Task: estimate the harmonic transition-state theory on r²SCAN+rVV10//rev-vdW-DF2 result for the reaction [CH3][N]1[SiH]2[N]([CH3])[C]12[CH3]* → cyclo[C(CH3)N(CH3)SiHN(CH3)]* on Ir(111) (remark: the same calculation in rev-vdW-DF2 missed its lab check on barriers; a pose with a barely broken bond is lower; it probably has a faster way to split; further bonds break past the saddle).
Answer: lg(k_fwd/s⁻¹) at 200 °C 8.9, lg(k_fwd/s⁻¹) at 300 °C 9.6 and lg(k_fwd/s⁻¹) at 400 °C 10.1

Task: estimate the harmonic transition-state theory on r²SCAN+rVV10//rev-vdW-DF2 result for the reaction Co(Cp)* → Co(cyclo[CCHCHCHCH])* + H* on Co/Si-terminated CoSi(100) precovered with 13.7 Si per nm² (slab cell with a surface area of 1.17 nm²) (remark: the same calculation in rev-vdW-DF2 missed its lab check on clean surfaces' barriers; the surface itself rearranges; the layer rearranges into a higher form than its reference, and a lower one may exist; the slab's lower magnetic state isn't used).
Answer: lg(k_fwd/s⁻¹) at 200 °C -5.3, lg(k_fwd/s⁻¹) at 300 °C -2.2 and lg(k_fwd/s⁻¹) at 400 °C -0.1

Task: estimate the harmonic transition-state theory on optB88-vdW//rev-vdW-DF2 result for cyclo[C(CH2CH2)CH(O)CHCHCHCH]* + * → cyclo[C(CHCH2)CH(O)CHCHCHCH]* + H* over Ru(10-15) (remark: the same calculation in rev-vdW-DF2 missed its lab check on barriers).
Answer: lg(k_fwd/s⁻¹) at 200 °C 9.4, lg(k_fwd/s⁻¹) at 300 °C 10.0, lg(k_fwd/s⁻¹) at 400 °C 10.4 and log10 of the reverse rate constant in s⁻¹ at 300 °C, per site at unit coverages 3.5

Q: What does harmonic transition-state theory on r²SCAN+rVV10//rev-vdW-DF2 give for the reaction TiCl2* + H* → TiCl* + HCl* on Si-terminated TiSi(210) (axes b < c < a) (remark: the same calculation in rev-vdW-DF2 missed its lab check on barriers; a stray imaginary mode, so a lower structure may lie near; no saddle was found on the path)?
A: The log10 of the forward rate coefficient in s⁻¹ per surface site at 200 °C, for unit coverages of the reactants is -11.4, the log10 of the forward rate coefficient in s⁻¹ per surface site at 300 °C, for unit coverages of the reactants is -6.5, the log10 of the forward rate coefficient in s⁻¹ per surface site at 400 °C, for unit coverages of the reactants is -3.1 and the log10 of the reverse rate constant in s⁻¹ at 300 °C, per site at unit coverages is 12.2.

Q: What does harmonic transition-state theory on r²SCAN+rVV10//rev-vdW-DF2 give for the dissociation of adsorbed CH3CH2OH into adsorbed CH3CHOH and H on CO-precovered Rh(111) (9.9 CO per nm²) (slab cell with a surface area of 1.01 nm²) (remark: the same calculation in rev-vdW-DF2 missed its lab check on clean surfaces' barriers; the barrier may be too high, as the path starts above the reactants' lowest state; the barrier may be too low, as DFT didn't follow the whole path; the slab's lower magnetic state isn't used)?
A: The lg(k_fwd/s⁻¹) at 200 °C is 6.5, the lg(k_fwd/s⁻¹) at 300 °C is 7.6 and the lg(k_fwd/s⁻¹) at 400 °C is 8.3.

Task: estimate the harmonic transition-state theory on RPBE//rev-vdW-DF2 result for the dissociation of adsorbed SiH3SiH2SiH2 into adsorbed SiH3SiH2 and SiH2 on Si-terminated hexagonal MoSi2(10-11) (remark: a bond is so stretched that an adsorbate may be little more than its pieces; the saddle has no imaginary mode on a rigid slab; a lower path, on which other bonds change too, may exist; the barrier may be far too high, as the path may not begin at the reactant's lowest pose).
Answer: lg(k_fwd/s⁻¹) at 200 °C 8.5, lg(k_fwd/s⁻¹) at 300 °C 9.4, lg(k_fwd/s⁻¹) at 400 °C 10.0 and log10 of the reverse rate constant in s⁻¹ at 300 °C, per site at unit coverages 6.2

Q: What does harmonic transition-state theory on rev-vdW-DF2 give for N2H4* + Br* → NH2NH* + HBr* on Mo(110) predosed to 3.6 Br per nm² (slab cell with a surface area of 1.12 nm²) (remark: this method missed its lab check on clean surfaces' barriers)?
A: The log10 of the forward rate coefficient in s⁻¹ per surface site at 200 °C, for unit coverages of the reactants is -6.3, the log10 of the forward rate coefficient in s⁻¹ per surface site at 300 °C, for unit coverages of the reactants is -2.8, the log10 of the forward rate coefficient in s⁻¹ per surface site at 400 °C, for unit coverages of the reactants is -0.3 and the log10 of the reverse rate constant in s⁻¹ at 300 °C, per site at unit coverages is 7.1.

Task: estimate the harmonic transition-state theory on rev-vdW-DF2 result for the dissociation of adsorbed CH2NH into adsorbed CH2N and H on the Al/Co-terminated CoAl(110) surface (remark: this method missed its lab check on barriers).
Answer: lg(k_fwd/s⁻¹) at 200 °C 7.7, lg(k_fwd/s⁻¹) at 300 °C 8.7, lg(k_fwd/s⁻¹) at 400 °C 9.5, log10 of the reverse rate constant in s⁻¹ at 300 °C, per site at unit coverages 2.2 and log10 of the reaction probability per incident gas molecule at 300 °C 0.0

Q: What does harmonic transition-state theory on rev-vdW-DF2 give for the reaction cyclo[CCHCHCHCHCH]* → CHCHCHCHCHC* on Al-terminated γ-TiAl(110) (remark: this method missed its lab check on barriers)?
A: The lg(k_fwd/s⁻¹) at 200 °C is 7.2, the lg(k_fwd/s⁻¹) at 300 °C is 8.0, the lg(k_fwd/s⁻¹) at 400 °C is 8.5 and the decadic logarithm of the backward rate coefficient in s⁻¹ at 300 °C is 4.1.

Task: estimate the harmonic transition-state theory on rev-vdW-DF2 result for the reaction SiCl2F* → SiCl2* + F* on Ni/Si-terminated NiSi(111) (remark: this method missed its lab check on barriers).
Answer: lg(k_fwd/s⁻¹) at 200 °C 6.0, lg(k_fwd/s⁻¹) at 300 °C 7.2, lg(k_fwd/s⁻¹) at 400 °C 8.0 and log10 of the reverse rate constant in s⁻¹ at 300 °C, per site at unit coverages 3.0

Q: What does harmonic transition-state theory on r²SCAN+rVV10//rev-vdW-DF2 give for the elementary step CHCCHCHCCHO* + * → CHCCHCHC* + HCO* on W(110) (remark: the same calculation in rev-vdW-DF2 missed its lab check on barriers)?
A: The lg(k_fwd/s⁻¹) at 200 °C is 4.6, the lg(k_fwd/s⁻¹) at 300 °C is 6.1, the lg(k_fwd/s⁻¹) at 400 °C is 7.2 and the log10 of the reverse rate constant in s⁻¹ at 300 °C, per site at unit coverages is 0.4.

Q: What does harmonic transition-state theory on rev-vdW-DF2 give for the reaction CNH2* → NH2* + C* on Ni(111) (remark: this method missed its lab check on barriers)?
A: The lg(k_fwd/s⁻¹) at 200 °C is -7.2, the lg(k_fwd/s⁻¹) at 300 °C is -3.8, the lg(k_fwd/s⁻¹) at 400 °C is -1.4 and the log10 of the reverse rate constant in s⁻¹ at 300 °C, per site at unit coverages is 2.9.

Q: What does harmonic transition-state theory on RPBE//rev-vdW-DF2 give for the reaction Ru(CH3CH(CH2)CH3)Cl(CO)3* → RuCl(CO)3* + CH3CH(CH2)CH3* on Al-terminated RuAl(100)?
A: The lg(k_fwd/s⁻¹) at 200 °C is 8.0, the lg(k_fwd/s⁻¹) at 300 °C is 9.0, the lg(k_fwd/s⁻¹) at 400 °C is 9.7 and the log10 of the reverse rate constant in s⁻¹ at 300 °C, per site at unit coverages is 2.0.

Q: What does harmonic transition-state theory on RPBE//rev-vdW-DF2 give for the reaction TiCpCl3* + H* → TiCl3* + CpH* on Si-terminated C54-TiSi2(111) (remark: the path may rise further; only an estimate, as no saddle converged)?
A: The log10 of the forward rate coefficient in s⁻¹ per surface site at 200 °C, for unit coverages of the reactants is -15.4, the log10 of the forward rate coefficient in s⁻¹ per surface site at 300 °C, for unit coverages of the reactants is -10.5, the log10 of the forward rate coefficient in s⁻¹ per surface site at 400 °C, for unit coverages of the reactants is -7.1 and the log10 of the reverse rate constant in s⁻¹ at 300 °C, per site at unit coverages is -4.2.

Q: What does harmonic transition-state theory on rev-vdW-DF2 give for CH2C(CH2)O* dissociation to CH2C(CH)O* + H* at the (111) surface of copper (remark: this method missed its lab check on barriers)?
A: The lg(k_fwd/s⁻¹) at 200 °C is -3.0, the lg(k_fwd/s⁻¹) at 300 °C is -0.2, the lg(k_fwd/s⁻¹) at 400 °C is 1.7 and the log10 of the reverse rate constant in s⁻¹ at 300 °C, per site at unit coverages is 8.1.

Task: estimate the harmonic transition-state theory on RPBE//rev-vdW-DF2 result for the reaction Mo(NH2)Cp2* → MoCp2(NH)* + H* on Mo/N-terminated β-Mo2N(001).
Answer: lg(k_fwd/s⁻¹) at 200 °C 2.6, lg(k_fwd/s⁻¹) at 300 °C 4.5 and lg(k_fwd/s⁻¹) at 400 °C 5.8